DFT results

crystal	symmetry	functional	remark	highest phonon wavenumber at q = 0 (without LO–TO splitting) [cm⁻¹]
ScZrZn2	Fm-3m	PBEsol	without LO-TO splitting	233
K2Li3Br5	C2/m	MACE-MPA-0 (machine-learned potential)	without LO-TO splitting	322
Mo4GaGeC2	P-6m2	PBEsol	without LO-TO splitting	616
GaSiO3	P-31m	MACE-MPA-0+D3(BJ) (machine-learned potential)	without LO-TO splitting	774
ZrTiAs2	P6_3mc	PET-MAD-S 1.6 (machine-learned potential)	without LO-TO splitting	274
TiMnSb	Pnma	PET-OMat-S (machine-learned potential)	without LO-TO splitting	259
KRuPb2O6	P2_1/c	MACE-MPA-0 (machine-learned potential)	doubtful; without LO-TO splitting	555
La2Sc2Ge2N	I4/mmm	PET-OMat-S (machine-learned potential)	without LO-TO splitting	436
Sc3FeIn3Ge2	P-62m	PBEsol	without LO-TO splitting	261
Mg4Rh3Cu	I4/mmm	SevenNet-0 (machine-learned potential)	without LO-TO splitting	307
La3PdZn	C2/m	PBEsol	without LO-TO splitting	205
Mg2Y2Cu	Ibam	PBEsol	without LO-TO splitting	262
Co4Pt3Ni	Immm	r²SCAN	without LO-TO splitting	251
SrAg2Zn2	P4/nmm	PBEsol	without LO-TO splitting	178
Au4Ag5	I4/mmm	PET-OMat-S (machine-learned potential)	without LO-TO splitting	141
Hf2PdGe2	P4/mbm	PET-MAD-S 1.6 (machine-learned potential)	without LO-TO splitting	260
Nb2Sn3S10	C2/m	PET-MAD-S 1.6+D3(BJ) (machine-learned potential)	without LO-TO splitting	362
Fe2Pt2PdNi	Cm	SevenNet-l3i5 (machine-learned potential)	without LO-TO splitting	217
Ba2Au	Fd-3m	PBEsol	without LO-TO splitting	95
BaMoF6	R-3m	PBEsol	without LO-TO splitting	608
Sr2ZnNBi	P21/m	PET-MAD-S 1.6+D3(BJ) (machine-learned potential)	without LO-TO splitting	622
AuAg4Al	Cmmm	PET-OMat-S (machine-learned potential)	without LO-TO splitting	182
Fe3Co2Ni	P3m1	r²SCAN	not the ground state; doubtful; without LO-TO splitting	314
CaMg2Cu2	C2/m	PBEsol	without LO-TO splitting	253
Ba2Rh	P-3m1	PET-OMAD-S (machine-learned potential)	without LO-TO splitting	164
Y6Bi3TeSe2	C2/m	PET-OMat-S (machine-learned potential)	without LO-TO splitting	171
FrZnAs	P-6m2	PBEsol	without LO-TO splitting	227
WMoSi2C4	P3m1	MACE-MPA-0 (machine-learned potential)	without LO-TO splitting	716
Mn3Al2B2	Cmmm	r²SCAN	doubtful; without LO-TO splitting	792
La2CuZnSi2	P-6m2	SevenNet-l3i5 (machine-learned potential)	without LO-TO splitting	252
BaInAs	Pnma	PBEsol	without LO-TO splitting	192
WMo8	I4/mmm	PBEsol	without LO-TO splitting	260